Simulation summary

Zr2Ba3S4Te3 (I4mm) / LAK (remark: doubtful: it includes the strain energy of another functional's geometry) / formation energy per atom -1.75 eV per atom
Al3P2As (P3m1) / GFN1-xTB (tight binding) / bulk modulus B0 69 GPa